Formula, Space group, Theory, Result
CrNaNpO6, "C2/c, no. 15", DFT (r2SCAN), hole effective density of states (Nv) at 300 K 1.8e+20 per cm³; VB1–VB2 splitting in the spin channel of the VBM 0.00 eV; energy distance to the opposite-spin VBM 1.20 eV
Ba8As5Br, I-4, r2SCAN+rVV10, "effective mass of holes in the a–b plane 1.4 m_0; m*_h,∥c 0.71 m_0"
O12Rb2TeW3, "P31c, no. 159", DFT (r2SCAN), first-neighbor distance r(W–O) 1.74 Å; first-neighbor distance r(Te–O) 1.89 Å; first-neighbor distance r(Rb–O) 2.91 Å
InPd2Tm2, "P4/mbm, no. 127", DFT (r2SCAN), per-atom electron population of the occupied Tm(5d) states 2.0; normalized first moment of the occupied Tm 5d projected density of states about E_F -2.57 eV; per-atom electron population of the occupied Pd(4d) states 9.3; normalized first moment of the occupied Pd 4d projected density of states about E_F -3.52 eV; per-atom electron population of the occupied In(5s) states 1.2; normalized first moment of the occupied In 5s projected density of states about E_F -5.75 eV
CrHfSnO6, P-31c, r2SCAN+U, m_e* 1.60 m_0
Ga5GeRh6, "Cmmm, no. 65", DFT (r2SCAN), perceptual lightness L* 75; a* 0.00; b* value 0.00; colour coordinate C* (CIELAB) 0.00
KN3O11U, "C2/c, no. 15", r2SCAN shifted to the HSE06 gap, static refractive index n(0) 1.66; ion-clamped dielectric constant 2.77; index of refraction at 589 nm 1.69; optical birefringence (λ → ∞) 0.162; birefringence Δn at 589 nm 0.181; constringence 36
As2MnRh, "Pmn2_1, no. 31", DFT (r2SCAN), ρλ figure of merit along the worst transport axis 22.9 ×10⁻¹⁶ Ω m²; spin polarization P of the electric current 18 %
BiLaO7Ru2, "Imma, no. 74", DFT (r2SCAN), size of the Bi NMR quadrupolar coupling C_Q 121 MHz; highest nuclear quadrupole resonance frequency of bismuth 20.2 MHz
AgPd2Pt, "R-3m, no. 166", DFT (r2SCAN), ρλ figure of merit along the worst transport axis 13.5 ×10⁻¹⁶ Ω m²; spin polarization P of the electric current 9 %
CaF6Pd, "P-31c, no. 163", DFT (r2SCAN), band gap pressure coefficient -0.4 meV/GPa; theoretical hydrostatic deformation potential of the gap (dE_g/dlnV) 0.01 eV; theoretical change in the smallest direct energy gap per unit volumetric strain 0.01 eV; bulk modulus −V(∂P/∂V) 24.6 GPa
IrY2Zn, "P2_1/m, no. 11", DFT (r2SCAN), real part of the dielectric constant at a wavelength of 633 nm -3.1; imaginary dielectric function ε_2(633 nm) 14